Computed values

| Formula | Symmetry | Method | Bulk modulus [GPa] |
|---|---|---|---|
| TlTaSe3 | Pnma | r2SCAN+rVV10 | 36 |
| MnSc4S7 | Cm | r²SCAN | 86 |
| Ti10Si3As3 | P-62m | r²SCAN | 142 |
| NaLiAs2S4 | P1 | r2SCAN+rVV10 | 26 |